Q: What does HSE give for InSeF (space group C2/m)?
A: The calculated least direct gap is 2.24 eV and the calculated band gap with spin-orbit coupling is 1.85 eV.

Q: What does r2SCANh give for HfSc15Zn7TlO32 (space group Cm)?
A: The volume is 12.2 Å³ per atom.